| Crystal | Symmetry | Case | Method | Remark | Result |
|---|---|---|---|---|---|
| a-InGaZnO₄ | - | reaction Ga-O + CH3OH → Ga-OCH3 + H-O of one molecule with one Ga-O bond, at one 1.86 Å bond picked as typical, with the attacked Ga bonded to 5 O, and the leaving O to 2 Ga, 1 In and 1 Zn at angles of 91°, 100° and 158° to the bond, at the transition state | r²SCAN+rVV10 | a learned potential made the glass; other bonds change too; the attacked bond doesn't fully break | Bader effective charge of the Ga being attacked 1.96 e; Bader charge on the leaving O atom -1.29 e; Bader charge of the molecule-derived O -1.20 e; q_Bader(transferred H) 0.60 e |
| amorphous Ga-Zn oxide (Ga:Zn = 5:1) | - | O atom (bonded to 2 Ga and 1 Zn; 3.92 Å from the defect) at interstitial H (charge -1; as H on metal; nearest metals Ga at 1.7 Å, Ga at 1.9 Å, Ga at 2.7 Å, Ga at 3.3 Å and Ga at 3.4 Å) | LAK on r²SCAN geometries | such values missed their lab check; a learned potential made the glass; usually not the lowest form at this charge | ¹⁷O quadrupolar coupling constant C_Q 5.40 MHz |
| Mn diffusion along the coincidence interface of Ru(0001) with β-Si3N4(0001) | - | domain-matched at 25:3 surface unit cells, 30° twist, Si₃N₄ carrying strains of 2.6% and 2.6% | PBEsol | the same calculation in r2SCAN missed its lab check; an idealized interface | energy difference between substitutional Mn and the most stable state of Mn there 0.00 eV; energy of the Mn–vacancy pair on the Ru lattice sites above the Mn ground-state configuration there 1.04 eV; ΔE of the Mn interstitial or interstitialcy vs. the most stable Mn configuration there 0.77 eV |
| ZnF₂(s) | P42/mnm | etch reaction ZnF2(s) + 2 iPrOH(g) → Zn(OiPr)2(g) + 2 HF(g) | rev-vdW-DF2//r²SCAN+rVV10 | only r2SCAN+rVV10 has a lab check's verdict | overall reaction energy per atom removed 2.75 eV |
| ZnO | - | Ag_Zn, most stable geometry for each charge state | HSE06 | not checked against measurements | E(0/+) - E_VBM 0.30 eV; pressure coefficient of the energy separation from the VBM up to the (+1/0) level -7 meV/GPa; shift per unit pressure of the (+1/0) trap depth measured from the conduction band edge, EC − ET 23 meV/GPa |
| 4H-SiC | - | S_C–Mg_Si, 4H stacking, q = +1, S = 1/2, C and Si sublattice sites both k-type, ≈C1 symmetry | r²SCAN on HSE06 geometries | - | spin population summed over all C atoms 0.93 electrons; spin population summed over all Mg atoms 0.05 electrons; spin population summed over all S atoms 0.01 electrons; spin population summed over all Si atoms 0.02 electrons |
| reaction TiCl₄* → TiCl₃* + Cl* on Al-terminated Al₃Ti(110) precovered with 7.1 CH₃ per nm² | - | 1.4 nm² surface supercell | harmonic transition-state theory on optB88-vdW//rev-vdW-DF2 | the same calculation in rev-vdW-DF2 missed its lab check on clean surfaces' barriers; the layer has a lower arrangement that the search missed; the surface itself rearranges; the layer rearranges into a higher form than its reference, and a lower one may exist; the search may have missed a lower arrangement of the layer; the layer is metastable; getting through the layer probably has a higher barrier; only an estimate, as no saddle converged; may be too fast, as any rise to the separated fragments isn't counted | log₁₀ of the forward rate constant kf (s⁻¹) at 200 °C 6.7; log₁₀ of the forward rate constant kf (s⁻¹) at 300 °C 7.4; log₁₀ of the forward rate constant kf (s⁻¹) at 400 °C 7.9; log10 of the probability of reaction per impinging gas molecule at 300 °C, provided the layer does not block it -4.6 |
| amorphous phase of In-Ga-Zn-O with 4:1:1 cation stoichiometry | - | O atom (bonded to 3 In; 3.78 Å from the defect) at interstitial H (charge -1; as H on metal; nearest metals Ga at 1.6 Å, In at 2.8 Å, In at 3.1 Å, In at 3.3 Å and Ga at 3.3 Å) | r²SCAN | such values missed their lab check; a learned potential made the glass; usually not the lowest form at this charge | ¹⁷O quadrupolar coupling constant C_Q -2.29 MHz; electric field gradient asymmetry parameter 0.82 |
| near-interfacial V_O defect with one N atom added, a-HfO₂ on a-SiO₂, model #2 | - | 0.3 Å into the a-HfO₂ from interface 1 | HSE06 | one site in one model; the passivant doesn't stay bonded at the defect; includes a wider rearrangement of the stack; its depth differs with its charge; this method missed its lab check | (+4/+1) charge transition level above the a-HfO₂ VBM 1.28 eV |
| Cr solute at the Σ5(210)[001] STGB in fcc Rh | - | solute on the Rh site 1.2 Å away from the interface plane, boundary area of 0.81 nm² per solute atom | r²SCAN | this method missed its lab check | segregation energy from substitutional solution in bulk rhodium (negative when the solute is bound) -0.08 eV |
| Cu(dmap)2 + H → Cu(CH₃N(CH₃)CH₂CH(CH₂)O)(dmap) + H₂ abstraction channel in the gas phase | - | dmap: 1-dimethylamino-2-propoxide | r²SCAN-D4//ωB97X-D3(BJ) | the same calculation in ωB97M-V missed its lab check on transition metals' reaction enthalpies; a species has a lower, rearranged form | enthalpy of reaction at 298 K -55.2 kJ/mol |
| beta-Ga2O3 | C2/m | Nb on Ga's site, octahedral Ga site, charge +1, 1 unpaired electron, no free-carrier scattering, 1e20 defects/cm³ | HSE06 (partly with r²SCAN force constants) + T-matrix and Boltzmann transport | the same calculation in r2SCAN missed its lab check on dopants that give free carriers; the defect's scattering is probably a little low; leaves out scattering by the defect's spin or reorientation | average phonon-defect scattering rate at 1.5 THz due to force-constant changes only 0.47 ns⁻¹; average phonon-defect scattering rate at 2 THz due to force-constant changes only 3.3 ns⁻¹; average phonon-defect scattering rate at 3 THz due to force-constant changes only 28 ns⁻¹; average phonon-defect scattering rate at 4 THz due to force-constant changes only 46 ns⁻¹; average phonon-defect scattering rate at 6 THz due to force-constant changes only 28 ns⁻¹ |
| the aqueous cleavage of the Ge-Si bond of Ge(OH)-Si at a corner of a ten-atom cage cut from silicon and capped with H, as on a (111) face, with Si elsewhere (a cluster model of SiGe) by OH⁻ | - | 3 further explicit waters, etchant at 1 mol/L, associative path | LC-ωPBE-D3(BJ)/SMD//B3LYP-D4 | this method missed its lab check; ωB97M-V's barriers for Ge and SiGe are far above those from measured etch rates | Gibbs free energy of activation ΔG‡ at 25 °C for the greatest climb from the reactants or any previously reached minimum 112.4 kJ/mol; common logarithm of the transition-state theory (TST) rate per bond per second in 1 molar etchant at 25 °C -6.9 |
| amorphous phase of In-Ga-Zn-O with 3:2:1 cation stoichiometry | - | O atom (neighbours Ga at 1.82 Å (which has 4 O), Ga at 1.88 Å (5 O), In at 2.10 Å (5 O); 3.81 Å from the defect) at an O vacancy holding one H (charge -1; as H on metal; the missing O was bonded to 2 In, 1 Ga and 1 Zn; nearest metals Zn at 1.8 Å, Ga at 2.0 Å, In at 2.2 Å, In at 2.6 Å and In at 3.3 Å) | HSE06 on r²SCAN geometries | such values missed their lab check; a learned potential made the glass; it may ionize in a larger cell; metals trap two of the electrons, and in HSE06 such forms are almost never as stable as charge +1; includes a lasting rearrangement of the glass | ¹⁷O quadrupolar coupling constant C_Q 5.60 MHz; electric field gradient asymmetry parameter 0.33 |
| the reaction H2O2* → OOH* + H* on Mo(110) precovered with 10.7 O per nm² | - | 1.12 nm² cell | RPBE//rev-vdW-DF2 | not checked against measurements; an adsorbed state may be short-lived; the layer rearranges into a lower form than its reference; a bond is so stretched that an adsorbate may be little more than its pieces; a pose with a barely broken bond is lower; includes a transfer of charge that depends on the cell, and is probably overstated; the layer has a lower arrangement that the search missed | energy of reaction with all species adsorbed separately -1.03 eV |
| bare NiSi(010), in the setting Pnma, whose b is the shortest axis | - | surface Ni atom (bonded to 6 Si, and to Ti of the adsorbate; 1.4 Å below the adsorbate-free surface's top heavy atom) beside intact adsorbed Ti(OMe)4, coverage 0.89 per nm² | RPBE ΔSCF on r²SCAN+rVV10 geometries | its lab check passed, but had no case like this; the thin slab distorts; the surface is metastable, as it has a lower form; partly dissociated, with a bond stretched by over 18% | Ni 2p3/2 core-level shift with respect to the substrate line -0.24 eV |